DFT results

Formula & Symmetry & Theory & Result \\
\hline
Mn7Fe(PO4)12 & P1 & r2SCAN+U & electrons per atom (filled shells, O 2p) 4.9; band centre from the Fermi level (filled shells, O 2p) -2.95 eV \\
SrIrF6 & R-3 & r2SCAN & electrons per atom (filled shells, Ir 5d) 6.4; band centre from the valence band top (filled shells, Ir 5d) -3.28 eV; electrons per atom (filled shells, F 2p) 5.6; band centre from the valence band top (filled shells, F 2p) -4.56 eV \\
C6H10CoO6 & C2/c & r2SCAN+U+rVV10 & electrons per atom (filled shells, Co 3d) 7.2; band centre from the valence band top (filled shells, Co 3d) -2.06 eV; electrons per atom (filled shells, H 1s) 0.6; band centre from the valence band top (filled shells, H 1s) -5.24 eV; electrons per atom (filled shells, C 2p) 2.6; band centre from the valence band top (filled shells, C 2p) -5.24 eV \\
C10H24Cl4CuN4S2 & P-1 & r2SCAN+rVV10 & electrons per atom (filled shells, C 2p) 2.9; band centre from the valence band top (filled shells, C 2p) -4.87 eV; electrons per atom (filled shells, S 3p) 3.8; band centre from the valence band top (filled shells, S 3p) -3.09 eV; electrons per atom (filled shells, Cl 3p) 5.6; band centre from the valence band top (filled shells, Cl 3p) -1.75 eV \\
Ag5In2O6 & P-31m & r2SCAN & electrons per atom (filled shells, Ag 4d) 9.7; band centre from the Fermi level (filled shells, Ag 4d) -3.17 eV; electrons per atom (filled shells, In 5s) 0.5; band centre from the Fermi level (filled shells, In 5s) -5.21 eV; electrons per atom (filled shells, In 5p) 0.7; band centre from the Fermi level (filled shells, In 5p) -3.71 eV \\
Ca3ZnGe5O14 & P321 & r2SCAN & electrons per atom (filled shells, O 2p) 5.1; band centre from the valence band top (filled shells, O 2p) -2.97 eV \\
Ni14CuSi & Amm2 & r2SCAN & electrons per atom (filled shells, Ni 3d) 8.8; band centre from the Fermi level (filled shells, Ni 3d) -2.28 eV; electrons per atom (filled shells, Cu 3d) 9.7; band centre from the Fermi level (filled shells, Cu 3d) -3.41 eV; electrons per atom (filled shells, Si 3p) 3.2; band centre from the Fermi level (filled shells, Si 3p) -5.17 eV \\
HfSnO3 & R-3 & r2SCAN+rVV10 & electrons per atom (filled shells, O 2p) 5.0; band centre from the valence band top (filled shells, O 2p) -3.95 eV \\
C24H26Cl2CoN4O16 & P-1 & r2SCAN+rVV10 & electrons per atom (filled shells, N 2p) 2.3; band centre from the valence band top (filled shells, N 2p) -7.75 eV; electrons per atom (filled shells, H 1s) 0.6; band centre from the valence band top (filled shells, H 1s) -6.74 eV; electrons per atom (filled shells, Co 3d) 7.2; band centre from the valence band top (filled shells, Co 3d) -2.00 eV \\
TaFe5 & F-43m & r2SCAN & electrons per atom (filled shells, Ta 5d) 4.2; band centre from the Fermi level (filled shells, Ta 5d) -2.87 eV; electrons per atom (filled shells, Fe 3d) 6.7; band centre from the Fermi level (filled shells, Fe 3d) -2.86 eV \\
Ca2AuAl7 & P-4m2 & r2SCAN & electrons per atom (filled shells, Au 5d) 9.6; band centre from the Fermi level (filled shells, Au 5d) -5.47 eV; electrons per atom (filled shells, Al 3p) 2.5; band centre from the Fermi level (filled shells, Al 3p) -3.22 eV \\
SrMg2AuZn & I4mm & r2SCAN & electrons per atom (filled shells, Au 5d) 9.8; band centre from the Fermi level (filled shells, Au 5d) -4.94 eV; electrons per atom (filled shells, Zn 3d) 10; band centre from the Fermi level (filled shells, Zn 3d) -7.42 eV \\
AcCrUO6 & P-31c & r2SCAN+U & electrons per atom (filled shells, U 6d) 1.7; band centre from the valence band top (filled shells, U 6d) -4.21 eV; electrons per atom (filled shells, U 5f) 2.4; band centre from the valence band top (filled shells, U 5f) -2.60 eV; electrons per atom (filled shells, O 2p) 4.6; band centre from the valence band top (filled shells, O 2p) -3.02 eV \\
C13H18ClNO2 & P-1 & r2SCAN+rVV10 & electrons per atom (filled shells, C 2p) 2.8; band centre from the valence band top (filled shells, C 2p) -4.65 eV; electrons per atom (filled shells, H 1s) 0.7; band centre from the valence band top (filled shells, H 1s) -5.35 eV; electrons per atom (filled shells, O 2p) 4.7; band centre from the valence band top (filled shells, O 2p) -2.36 eV \\
Pd3Sn2P & Cmc2_1 & r2SCAN & electrons per atom (filled shells, Pd 4d) 9.2; band centre from the Fermi level (filled shells, Pd 4d) -3.81 eV; electrons per atom (filled shells, Sn 5s) 1.5; band centre from the Fermi level (filled shells, Sn 5s) -7.35 eV; electrons per atom (filled shells, Sn 5p) 2.4; band centre from the Fermi level (filled shells, Sn 5p) -3.53 eV \\
KAu3In4 & P4/mmm & r2SCAN & electrons per atom (filled shells, In 5p) 2.0; band centre from the Fermi level (filled shells, In 5p) -3.36 eV \\
Sc2CuGa & Fm-3m & r2SCAN & electrons per atom (filled shells, Ga 4p) 2.9; band centre from the Fermi level (filled shells, Ga 4p) -2.24 eV \\
TaV4Mn5 & P4/mmm & r2SCAN & electrons per atom (filled shells, Ta 5d) 4.2; band centre from the Fermi level (filled shells, Ta 5d) -2.15 eV; electrons per atom (filled shells, V 3d) 3.9; band centre from the Fermi level (filled shells, V 3d) -1.94 eV; electrons per atom (filled shells, Mn 3d) 5.8; band centre from the Fermi level (filled shells, Mn 3d) -2.43 eV \\
Pu2Ru2CP2 & C2/m & r2SCAN & electrons per atom (filled shells, Pu 6d) 2.3; electrons per atom (filled shells, Pu 5f) 5.4; band centre from the Fermi level (filled shells, Pu 5f) -0.98 eV; electrons per atom (filled shells, Ru 4d) 7.2; band centre from the Fermi level (filled shells, Ru 4d) -3.54 eV; electrons per atom (filled shells, C 2p) 2.9 \\
BiCo2BP2O10 & P2_1/m & r2SCAN+U & electrons per atom (filled shells, Bi 6s) 1.8; band centre from the valence band top (filled shells, Bi 6s) -8.55 eV; electrons per atom (filled shells, Bi 6p) 1.3; band centre from the valence band top (filled shells, Bi 6p) -4.31 eV; electrons per atom (filled shells, Co 3d) 7.2; band centre from the valence band top (filled shells, Co 3d) -2.34 eV \\
Rb3Pu(PO4)2 & C2/m & r2SCAN+U & electrons per atom (filled shells, Rb 4p) 6.0; band centre from the valence band top (filled shells, Rb 4p) -11.10 eV; electrons per atom (filled shells, Pu 6d) 1.2; band centre from the valence band top (filled shells, Pu 6d) -5.66 eV; electrons per atom (filled shells, Pu 5f) 5.2; band centre from the valence band top (filled shells, Pu 5f) -0.44 eV \\
PuSbTe & P4/nmm & r2SCAN+rVV10 & electrons per atom (filled shells, Pu 6d) 2.4; electrons per atom (filled shells, Pu 5f) 5.4; band centre from the Fermi level (filled shells, Pu 5f) -1.11 eV; electrons per atom (filled shells, Sb 5s) 1.6; band centre from the Fermi level (filled shells, Sb 5s) -9.13 eV; electrons per atom (filled shells, Sb 5p) 3.2 \\
PdSnTe4 & P2/m & r2SCAN+rVV10 & electrons per atom (filled shells, Pd 4d) 9.1; band centre from the Fermi level (filled shells, Pd 4d) -3.74 eV; electrons per atom (filled shells, Sn 5s) 1.5; band centre from the Fermi level (filled shells, Sn 5s) -7.44 eV; electrons per atom (filled shells, Sn 5p) 2.3; electrons per atom (filled shells, Te 5s) 1.9 \\
Ba2CeUS6 & P2_1/c & r2SCAN+rVV10 & electrons per atom (filled shells, U 5f) 2.8; band centre from the valence band top (filled shells, U 5f) -2.12 eV; electrons per atom (filled shells, S 3p) 4.8; band centre from the valence band top (filled shells, S 3p) -3.08 eV \\